First-principles data

With LDA, we obtain for ZrTa2C3 (P-3m1) (remark: doubtful: it includes the strain energy of another functional's geometry) a formation energy of -0.8 eV/atom.

With r2SCAN, we obtain for D022 Ga3Ta (-1.2% biaxial strain in the (001) plane) (remark: doubtful) a Drude ħω_p (rms average over x, y and z) of 2.546 eV, a ρ0λ averaged over transport directions of 41.48 10⁻¹⁶ Ω m² and an out-of-plane (c-axis) ρλ product of 33.02 10⁻¹⁶ Ω m².